Computed values

When hcp palladium is calculated with RPBE, the electronic density of states near the Fermi level (within about 0.4 eV) is 1.811 states/eV per atom.
We ran PBE+D3(BJ) on a sheet of Sb2SSeTe (two layers, turned 180°, Te over Sb) (remark: doubtful) and found that its IP is 5.82 eV.
When Pb₂Pt₃TeS (R3m) is calculated with SCAN (remark: doubtful: it includes the strain energy of another functional's geometry), the formation energy is -0.32 eV/atom.
We ran PBEsol on AlMoN₂ (P3m1) and found that its crystal density is 5.646 g/cc, its ⟨dNN⟩ is 1.909 angstrom, its a is 2.995 angstrom, its cell length c is 5.715 angstrom and its mean Mo–neighbor distance (4 nearest neighbors) is 2.058 angstrom.